[hybrid DFT (HSE06)] Fe3Au8 (C2/m), spins alternating (010) planes: computed bandgap = 0.00 eV
[HISS] RhCo₃Ni₂Al₆ (I4/mmm): computed bandgap = 0.00 eV
[hybrid DFT (HSE06)] SrPb₅Te₆ (C2/m), +3% isotropic strain within the (001) plane: computed bandgap = 1.34 eV
[hybrid DFT (HSE06)] Cd₂Ti₂SnO₈ (C2/m): computed bandgap = 4.18 eV
[hybrid DFT (HSE06)] Sr₂AuO₂I (R-3m): computed bandgap = 3.57 eV
[GW (G0W0@r²SCAN)] MgHg₄Zn₃S₈ (P3m1): computed bandgap = 1.35 eV
[hybrid DFT (HSE06)] Y₃NiIn₅ (P-62m): computed bandgap = 0.00 eV
[DFT-LDA] Cu3N (Pm-3m) (remark: doubtful: the gap is so narrow that the bands may be crossed or inverted): computed bandgap = 0.12 eV [measured: optical gap 1.92 eV (anti-ReO3, UV-vis absorption)]
[DD-r²SCANH] HgZnO2 (R-3m): computed bandgap = 2.71 eV
[GW (G0W0@PBEsol)] Mg2Ti2Ir2InAl (P-4m2), -1% biaxial strain in the (001) plane: computed bandgap = 1.01 eV
[DFT-LDA] Fe4Co4N (I4/mmm), +2.4% shear strain between [110] and [001]: computed bandgap = 0.00 eV
[hybrid DFT (HSE06)] Na₄CsH₅ (R-3m): computed bandgap = 3.14 eV
[hybrid DFT (HSE06)] MgLi₂SiS₄ (I-42m): computed bandgap = 4.33 eV
[hybrid DFT (HSE06)] Tl₄Bi₃Sb (I4/mmm): computed bandgap = 0.00 eV
[hybrid DFT (HSE06)] AgCd2AlS4 (Ama2): computed bandgap = 1.96 eV
[hybrid DFT (HSE06)] Sr₂CuSb (Fm-3m), in the Sr₂AuSb lattice: computed bandgap = 0.49 eV